Simulation summary

| compound | symmetry | case | functional | remark | result |
|---|---|---|---|---|---|
| Sn<sub>3</sub>Ca<sub>5</sub>H | Fmmm | Pb dopant on a Ca site (4-fold site), 1 of 20 replaced | DFT-PBEsol | - | density of states N(E) averaged over approximately E<sub>F</sub> ± 0.4 eV 0.407 states/eV per atom |
| HgCd<sub>2</sub>S<sub>2</sub>Se | Imm2 | - | r²SCAN-L | - | computed width of the largest electronic gap close to E<sub>F</sub> 0.499 eV; computed electronic gap between occupied and empty levels 0.499 eV |
| Ag2SeO4 | Fddd | Zn substituting for Ag, 1 in 8 | optB88-vdW | doubtful: it includes the strain energy of another functional's geometry | ΔE<sub>sub</sub> -1.2 eV |
| tetragonal silver indium disulfide | - | Hg dopant on an In site, 1 of 10 replaced | DFT (r2SCAN) | - | ΔE<sub>sub</sub> 2.2 eV |
| SnPd<sub>4</sub>Sc<sub>2</sub>Mg | R-3m | - | DFT-PBEsol | - | bulk modulus B<sub>0</sub> 128 GPa |
| AgCu2BiF8 | I422 | neutral Ag-on-Cu antisite, 24-atom cell, from the pure elements | DFT (r2SCAN) | - | energy of formation 1.6 eV |
| SnO<sub>2</sub> (tin(IV) oxide) | Pnma | (001) face, 16.9 Å slab | PBEsol+D3 | doubtful: it includes the strain energy of another functional's geometry | surface formation energy 1.0 J/m² |
| CuAg<sub>2</sub>PS<sub>4</sub>(100) surface | I-4 | 13.8 Å slab | hybrid DFT (HSE06) | - | computed direct gap E<sub>g</sub>,dir 2.842 eV |
| ReMoW<sub>2</sub>S<sub>8</sub> | Imm2 | - | r²SCAN+rVV10 | - | lattice parameter a 3.162 Å; unit-cell edge length b 24.88 Å; lattice constant c 5.504 Å |
| Cu<sub>5</sub>Pt<sub>4</sub>(001) surface | I4/mmm | 7.6 Å slab | DFT (r2SCAN) | - | density of states N(E) averaged over approximately E<sub>F</sub> ± 0.2 eV 0.884 states/eV per atom |
| MoZr<sub>2</sub>O<sub>6</sub> | C2/m | - | vdW-DF-C09 | - | maximum atom-resolved spin moment 1.557 μ_B |
| PtNiCo<sub>2</sub>W<sub>2</sub>Ti<sub>2</sub> | Cmmm | - | MACE-MPA-0 (machine-learned potential) | - | volume per atom 14 Å3/atom |
| Ir4InSe8 | F-43m | - | DFT-PBEsol | without LO-TO splitting | ω<sub>max</sub>(Γ) 244 cm⁻¹ |
| IrFe<sub>5</sub> | P4/mmm | - | optB88-vdW | - | density of states N(E) averaged over approximately E<sub>F</sub> ± 0.2 eV 0.953 states/eV per atom; DOS spin polarization near E<sub>F</sub> 12.69 %; maximum atom-resolved spin moment 2.696 μ_B |
| SnHgAg<sub>2</sub>Se<sub>2</sub>Te<sub>2</sub> | Fmm2 | - | DFT-PBEsol | - | density of states N(E) averaged over approximately E<sub>F</sub> ± 0.4 eV 0.166 states/eV per atom |
| MnCs<sub>2</sub>Br<sub>6</sub> | - | (111) slab, around 12 Å in thickness, indices relative to the ordered structure's axes, outermost Cs exchanged for Tl | hybrid DFT (HSE06) | - | E<sub>vac</sub> − E<sub>CBM</sub> 6.0 eV |
| HoRbS<sub>2</sub> | R-3m | - | hybrid DFT (HSE06) | not the ground state | computed bandgap energy 3.1 eV |
| Y2CoMnO6 | P21/c | (010) surface, 5.6 Å film | r²SCAN+rVV10 | - | maximum atom-resolved spin moment 3.200 μ_B |
| Sr2Ni4Mg5Zn | Cmmm | - | PET-OMat-S (machine-learned potential) | doubtful: the cell and its end members may not have kept one structure | formation energy referenced to the P6/mmm phases of SrNi<sub>2</sub>Zn<sub>3</sub> and SrNi<sub>2</sub>Mg<sub>3</sub> 0.326 meV per atom |
| NiAu5Cu6 | Cmmm | (010) surface, 5.8 Å film | MACE-MPA-0 (machine-learned potential) | - | surface formation energy 1.0 J/m² |
| RuLa<sub>2</sub>Si | R3m | neutral interstitial B atom, pure-element reservoirs, 28-atom supercell | hybrid DFT (HSE06) | doubtful: it includes the strain energy of another functional's geometry | energy of formation 0.7 eV |
| Ir<sub>2</sub>FeW | P4/mmm | neutral W-site vacancy, pure-element reservoirs, 32-atom supercell | DFT-PBEsol | - | energy of formation 2.7 eV |
| ScV2 | I4/mmm | (110) surface, 6.7 Å film | hybrid DFT (HSE06) | doubtful: it includes the strain energy of another functional's geometry | surface formation energy 2.2 J/m² |
| PuI<sub>3</sub> (plutonium(III) iodide) | Cmcm | neutral Pu-site vacancy, 24-atom host supercell | rVV10 | doubtful | density of states N(E) averaged over approximately E<sub>F</sub> ± 0.4 eV 1.273 states/eV per atom; DOS spin polarization near E<sub>F</sub> 81.59 % |